DFT results

r²SCAN run on NaLaHf2O6 (Pmn21) finished: modulus of elasticity in shear = 88 GPa, modulus of elasticity = 224 GPa
r²SCAN+rVV10 run on NaPt2Al (Cmcm, orthorhombic) finished: modulus of elasticity in shear = 34 GPa, modulus of elasticity = 93 GPa
r²SCAN+rVV10 run on Eu2BiO (I4/mcm, tetragonal) finished: modulus of elasticity in shear = 25 GPa, modulus of elasticity = 64 GPa
r²SCAN run on LiMnPd14S16 (Cm, monoclinic) finished: modulus of elasticity in shear = 29 GPa, modulus of elasticity = 80 GPa
r²SCAN run on ZnSc2Ga2O7 (P63mc, hexagonal) finished: modulus of elasticity in shear = 77 GPa, modulus of elasticity = 204 GPa
r²SCAN run on VCr4 (I4/m) finished: modulus of elasticity in shear = 95 GPa, modulus of elasticity = 224 GPa
r²SCAN+rVV10 run on In25Se24 (P-31m, trigonal) finished: modulus of elasticity in shear = 8 GPa, modulus of elasticity = 21 GPa
r²SCAN+rVV10 run on Mo2OsAs7 (I4/mmm, tetragonal) finished: modulus of elasticity in shear = 111 GPa, modulus of elasticity = 271 GPa
r²SCAN run on Ta3Hg (P4/nmm, tetragonal) finished: modulus of elasticity in shear = 51 GPa, modulus of elasticity = 137 GPa
r²SCAN run on CaMn2AsN (Cmcm) finished: modulus of elasticity in shear = 53 GPa, modulus of elasticity = 128 GPa
r²SCAN run on Mg2In2Sn2O9 (P-3c1, trigonal) finished: modulus of elasticity in shear = 72 GPa, modulus of elasticity = 188 GPa
r²SCAN run on In2BP3O12 (P63/m, hexagonal) finished: modulus of elasticity in shear = 38 GPa, modulus of elasticity = 96 GPa
r²SCAN+rVV10 run on Ca2BeP2 (Ibam) finished: modulus of elasticity in shear = 44 GPa, modulus of elasticity = 108 GPa
r²SCAN+rVV10 run on LaBi22MoAs8Se24 (P1, triclinic) finished: modulus of elasticity in shear = 18 GPa, modulus of elasticity = 47 GPa
r²SCAN+rVV10 run on LaI2F (I4/m) finished: modulus of elasticity in shear = 7 GPa, modulus of elasticity = 19 GPa
r²SCAN run on LiMgAlS3 (Cc, monoclinic) finished: modulus of elasticity in shear = 22 GPa, modulus of elasticity = 59 GPa